Computed values

gaseous IrOF3, name: trifluorooxoiridium / binary-encounter-Bethe (BEB) theory on Hartree-Fock orbitals with an ωB97M-V threshold (remark: not checked against measurements; Hartree-Fock's electronic state may differ from DFT's) / maximum total electron-impact ionization cross section: 7.96 Å² / electron energy at the peak of the ionisation cross section: 116 eV
gas-phase dissociative ionization e⁻ + In(CH2SiMe3)Cl2 → In(CH2SiMe3)Cl + Cl⁺ + 2 e⁻ / r²SCAN-D4//ωB97X-D3(BJ) (remark: not checked against measurements) / 0 K thermochemical threshold energy: 16.88 eV
supported W_3 cluster on bare α-MoO₃(010), lowest-energy isomer identified, without surface reaction / DFT-PBEsol (remark: the same calculation in r2SCAN+rVV10 missed its lab check; may include a change of the surface itself; an atom lies within the surface; rests on an intact structure that is metastable against reacting with the surface) / per-atom energy with the bulk metal as zero: 1.32 eV / binding energy per atom relative to free atoms (positive = bound): 7.83 eV
reaction Mo(EtCp)* + O* → Mo* + cyclo[C(CH2CH3)(O)CHCHCHCH]* on Mo(110) / RPBE//rev-vdW-DF2 (remark: a lower path, on which other bonds change too, may exist) / Ea relative to separately adsorbed reactants: 2.56 eV
a-TiO₂, one Ar atom, saddle-point configuration at one amorphous cell's bottleneck, nearest atom 1.16 Å from the bottleneck center in the gas-free matrix, minimum penetrant–matrix distance Ar–Ti 2.50 Å / r²SCAN+rVV10 (remark: a learned potential made the glass; bonds of the glass change; the gas only turns or shifts at the saddle; the barrier is only a lower bound for its path; a lower path may be missing) / highest harmonic vibrational wavenumber of the guest in the rigid glass: 290 1/cm / 2nd largest harmonic wavenumber of the guest species with the host immobilized: 200 1/cm
La-doped wurtzite AlN with La on 8.33% of cation sites, (0001) film with εxx = εyy = +2% in the film plane, one Al₄₄La₄N₄₈ SQS supercell, all dipoles reversed together via the layered hexagonal structure / DFT-r2SCAN (remark: the same calculation in r2SCAN+rVV10 missed its lab check; real films switch at far lower fields) / intrinsic Ec from the steepest slope of the path (forward): 28.2 MV/cm / intrinsic Ec from the steepest slope of the path (backward): 27.7 MV/cm
(111)-oriented SrTiO₃/LaAlO₃ perovskite superlattice, 2 and 2 cation planes in turn, stress-free, space group P1, pseudocubic axes a ≤ b ≤ c, single domain at 0 K and fixed strain / DFT (LDA) (remark: the same calculation in r2SCAN+rVV10 missed its lab check; functionals give different space groups; the cell is polar, so this may be a frozen ferroelectric's response; omits the quantum motion that keeps real SrTiO3 non-polar) / mean out-of-plane relative permittivity over a field sweep of ±1 MV cm⁻¹: 41.5 / polarization induced by 1 MV/cm (normal to the layers, in the stiffer sense): 3.53 μC/cm² / energy density stored at 1 MV/cm (normal to the layers, in the stiffer sense): 1.75 J/cm³ / polarization induced by 1 MV/cm (normal to the layers, in the softer sense): 3.64 μC/cm² / energy density stored at 1 MV/cm (normal to the layers, in the softer sense): 1.83 J/cm³
gas-phase silylation Ni(acac)2 + SiH4 → Ni(SiH3)(acac) + Hacac, Hacac: acetylacetone (enol), acac: acetylacetonate / PBE0-D3(BJ)//ωB97X-D3(BJ) (ωB97X-V for some structures) (remark: not checked against measurements; the saddle lies below the separated products; a ground state's spin is unsure) / activation enthalpy at 298 K relative to the separated reactants on the triplet surface: 124.5 kJ mol⁻¹
Au grown pseudomorphically on Al(110), coverage of 1 monolayer / r²SCAN+rVV10 / Φ: 4.79 eV / nearest-neighbor distance from the first layer to substrate Al: 2.63 angstrom / abs(ms) per atom in the topmost layer, Hirshfeld partitioning: 0.00 μ_B / top-layer εd relative to EF: -5.00 eV
cubic RuSi (Pm3̄m, No. 221), stretched along [110], otherwise unconstrained / DFT-r2SCAN (remark: past the first instability in r2SCAN) / stiffness of the softest long-wavelength acoustic mode at a tensile strain of 7.5%: 53.9 GPa / stiffness of the softest long-wavelength acoustic mode at a tensile strain of 12.5%: 30.6 GPa / stiffness of the softest long-wavelength acoustic mode at a tensile strain of 20%: 6.6 GPa
*C₂H₅ → *C₂H₄ + *H on the Al/Ir-terminated IrAl(110) facet / RPBE//rev-vdW-DF2 / intrinsic activation energy of the surface step, from the adsorbed reactant: 0.70 eV
amorphous SiO₂ with 4.1 OH per 100 Å² of surface, (tert-butyl)phosphine adsorbed, 1.45 nm² supercell / optB88-vdW//r²SCAN+rVV10 (remark: not checked against measurements; one patch of a glass that a learned potential made; the slab has a lower form) / ΔE_ads for the molecularly adsorbed state (negative = stable): -1.03 eV
oxygen vacancy near the a-Al₂O₃/a-InGa₃Zn₂O₈ interface, 1.9 Å into the amorphous Al2O3 from interface 2, total charge +2, reaction: H in the O vacancy + H on a nearby anion → the vacancy + H2 / r²SCAN + harmonic transition-state theory (remark: one path at one site in one model; only H's modes are counted; no tunnelling; not checked against measurements) / factor by which the forward reaction is faster with hydrogen than with deuterium at 125 °C: 2.4 / factor by which the forward reaction is faster with hydrogen than with deuterium at 400 °C: 1.9 / factor by which the reverse reaction is faster with hydrogen than with deuterium at 125 °C: 1.3 / factor by which the reverse reaction is faster with hydrogen than with deuterium at 400 °C: 1.6
polar orthorhombic (Pca21) ZrO2 with Al on 12.5% of the cation sites, Ti on 6.25% of the cation sites and compensating vacancies on 3.12% of the O sites, stress-free, one quasi-random Zr26Al4Ti2O62 cell, lowest unconstrained path found for polarization reversal in 32 formula units / DFT-PBEsol (remark: not checked against measurements) / polarisation switching barrier: 4.9 meV per formula unit
pristine Ru(0001) slab, band of the symmetric C-H stretch of CH2 bonded to C and S (one mode per cell) at the reacting site after the step EtSH → SEt* + H* (EtSH dissociates at a bond to H), cell area 1.0 nm² / DFT-PBEsol (remark: such values missed their lab check in r2SCAN+rVV10; the product may have lower forms) / ν̃_harm: 2970 1/cm
TiN (Fm-3m), F trapped at a vacancy of N, F next to 6 Ti and 12 N, including the vacancy's formation, F taken from HF with release of H2, removed N referred to the pure element / DFT-r2SCAN (remark: not checked against measurements) / dissolution energy neglecting zero-point vibrations: 2.53 eV / heat of solution with zero-point correction: 2.46 eV
wurtzite AlN co-doped with Zn (16.7% of cation sites) and Ti (16.7% of cation sites), (0001) film, εxx = εyy = -3%, single SQS cell (Al₃₂Zn₈Ti₈N₄₈) / r²SCAN+rVV10 / volume per cation: 20.98 Å³ / c/a: 1.676 / average internal cell parameter u, in units of c: 0.3729 / average biaxial film stress σf (compressive negative): -12.8 GPa
amorphous mixed oxide of indium, gallium and zinc in the atomic proportions 2:1:2, O atom (bonded to 1 In, 1 Ga and 2 Zn; 3.45 Å from the defect) at interstitial H (charge -1; as a hydroxyl; nearest metals Ga at 2.5 Å, Ga at 2.6 Å, Zn at 2.7 Å, Zn at 2.7 Å and Zn at 3.0 Å) / LAK on r²SCAN geometries (remark: such values missed their lab check; a learned potential made the glass; it may ionize in a larger cell; metals trap two of the electrons, and in HSE06 such forms are almost never as stable as charge +1; includes a lasting rearrangement of the glass) / ¹⁷O NMR quadrupolar coupling parameter C_Q: -1.45 MHz
BF3 adsorbed on hydroxylated hexagonal La2O3(0001), with 10.0 OH per nm², coverage 0.83 per nm², intact / r²SCAN+rVV10 (remark: not checked against measurements; one of several forms of this termination; the surface is metastable, as it has a lower form) / ΔE_ads (negative means binding): -2.47 eV
Σ77 (645)[11-2] symmetric tilt grain boundary in CsCl-type NiAl / DFT-PBEsol (remark: not checked against measurements; a lower structure may exist; may depend on the cell's size) / grain boundary energy: 1.034 J/m2
wurtzite ZnO with uncompensated vacancies on 2.08% of the O sites, stress-free, Zn48O47 cell / DFT-r2SCAN (remark: the same calculation in r2SCAN+rVV10 missed its lab check) / ion-clamped dielectric constant perpendicular to c: 4.38 / extraordinary component of the high-frequency dielectric tensor, E ∥ c: 4.46
BuPO3H2 adsorbed on amorphous HfO2 with 6.7 OH per nm², coverage 0.42 per nm², intact / HSE06-D3//r²SCAN+rVV10 (remark: not checked against measurements; one small patch, and a learned potential made the glass; at best metastable, as a reacted form is lower in r2SCAN+rVV10) / ΔE_ads (negative means binding): -2.10 eV
scandium-doped tetragonal Hf₀.₂₅Zr₀.₇₅O₂ (space group P42/nmc) with Sc on 6.25% of its cation sites and compensating vacancies on 1.56% of its O sites, fully relaxed, single Zr₂₃Hf₇Sc₂O₆₃ SQS / r²SCAN+rVV10 (remark: not checked against measurements) / ε∞ (mean): 5.00
gaseous V(O)H, name: hydridooxovanadium / ωB97X-D3(BJ) / Hirshfeld charge of the vanadium atom: 0.56 e / Hirshfeld charge of the oxygen atom: -0.38 e / Hirshfeld charge of the hydrogen atom: -0.19 e / Hirshfeld spin density on V: 2.14 / Hirshfeld spin density on O: -0.14 / Hirshfeld spin density on H: 0.00